DFT results

RPBE//rev-vdW-DF2 run on MoF5 adsorbed on Mo(110) already carrying 14.3 Zn adatoms per square nanometre, 1.12 nm² cell (remark: the same calculation in rev-vdW-DF2 missed its lab check on clean surfaces) finished: adsorption energy (negative if bound) = 0.02 eV
harmonic transition-state theory on r2SCAN+rVV10//rev-vdW-DF2 run on Si3H8(ads) → SiH3SiH2(ads) + SiH3(ads) on the Si-terminated (110) surface of Mo3Si at a CO precoverage of 3.0 nm⁻², 1.35 nm² cell (remark: the same calculation in rev-vdW-DF2 missed its lab check on clean surfaces' barriers) finished: log10 of the reaction probability per collision from the gas (300 °C, if the layer doesn't block it) = 0.0
r2SCAN run on Cr at the Cu Σ3 (112)[1-10] symmetric tilt GB (fcc), substituting for Cu 3.2 Å from the boundary plane, one solute atom per 0.63 nm² (remark: this method missed its lab check) finished: segregation energy from a substitutional site in bulk Cu (negative if bound) = -0.16 eV
RPBE//rev-vdW-DF2 run on the reaction Mo(HBr)(NH)Br3* → Mo(NH)Br3* + HBr* on Mo/N-terminated β-Mo2N(001) finished: activation barrier from the adsorbed reactant = 0.97 eV
r2SCAN run on W substituting for Ir at the Σ3 (112)[1-10] symmetric tilt grain boundary in CsCl-type IrAl, substituting for Ir 1.4 Å from the boundary plane, one solute atom per 0.88 nm² (remark: not checked against measurements) finished: segregation energy from a substitutional site in bulk IrAl (negative if bound) = 0.35 eV
r2SCAN-D4/SMD//B3LYP-D4 run on Ga-O bond breaking by H2O in the water-solvated GaCl2(H2O)-OGa(OH)2(H2O) cluster model of Ga2O3, 3 further explicit waters, in pure water, hydrolysis (remark: this method missed its lab check; the metal has fewer neighbors than in many solids, so may react far more easily than its film; the metal may hold too few waters; ωB97M-V's barriers on metals are below measured ones; forms with a further bridge, which can be much lower, were left out) finished: Gibbs energy barrier at 25 °C (largest rise from the reactants or any minimum reached first) = 30.3 kJ/mol, log10 of the Eyring rate per bond in s⁻¹ (25 °C, in pure water) = 7.5
rev-vdW-DF2 run on a-InGaZnO4 (6.9 OH/nm²), band of the bend of OH bonded to Ga and W (the 3rd highest in wavenumber of 3 such; one mode per cell) at the reacting site after the step O-WF5* + H2O → O-WF4(OH)* + HF (earlier: WF6 binds at O-H and loses F as HF), 1.2 nm² cell (remark: such values missed their lab check in r2SCAN+rVV10; one small patch, and a learned potential made the glass; the product may have lower forms) finished: harmonic wavenumber = 488 cm-1
r2SCAN on HSE06 geometries run on α-Al2O3, Ca-H pair (Ca_Al–H_i), charge +2, spin 1, about C1 symmetry, nucleus: Ca with 6 O at 2.08 to 2.42 Å, part of the defect, 4.11 Å from the atom with the most spin finished: quadrupole coupling eQVzz/h of ⁴³Ca = 4.84 MHz, net spin on the atom (in its Voronoi cell) = 0.028 electrons
HSE06 run on Ge dangling bond (backed by two Ge and one Si) with added F near the interface of SiO2 on relaxed Si0.25Ge0.75(001), 0.5 Å into the Si0.25Ge0.75 from interface 2 (remark: one site in one model; the site was built around H, so may be tight; a lower structure may be missing; not checked against measurements) finished: binding energy (positive if bound) relative to interstitial F 8.6 Å into the Si0.25Ge0.75 (Fermi level at the VBM of Si0.25Ge0.75) = 2.15 eV, binding energy (positive if bound) relative to interstitial F 8.6 Å into the Si0.25Ge0.75 (Fermi level at mid-gap of Si0.25Ge0.75) = 1.88 eV, binding energy (positive if bound) relative to interstitial F 8.6 Å into the Si0.25Ge0.75 (Fermi level at the CBM of Si0.25Ge0.75) = 1.05 eV
optB88-vdW//rev-vdW-DF2 run on decomposition of Si3H8* to SiH3SiH2SiH2* + H* over silicon-terminated NbSi2(10-12) with preadsorbed iodine (5.2 atoms/nm²), 1.53 nm² cell (remark: the same calculation in rev-vdW-DF2 missed its lab check on clean surfaces' barriers; an adsorbed state may be short-lived; the surface itself rearranges; the layer rearranges into a higher form than its reference, and a lower one may exist; no saddle, as the path falls straight to the products) finished: energy of the proposed path's top above the adsorbed reactant = 0.23 eV
PBEsol on HSE06 geometries run on diamond (C), Mg-Sn pair (Mg_C–Sn_C), charge -1, spin 1/2, about C1 symmetry, nucleus: Sn with 6 C at 1.99 to 2.31 Å and 1 Mg at 2.30 Å, part of the defect, 3.47 Å from the atom with the most spin finished: net spin on the atom (in its Voronoi cell) = 0.006 electrons
r2SCAN+rVV10 run on O vacancy near the a-SiO2/monolayer-MoS2 interface, 8.0 Å into the amorphous SiO2 from interface 1, total charge 0, reaction: Si-Si + a free H atom → Si• + H-Si, or a bridge of H (remark: one path at one site in one model; may include a change elsewhere in the stack; not checked against measurements) finished: reverse barrier = 1.63 eV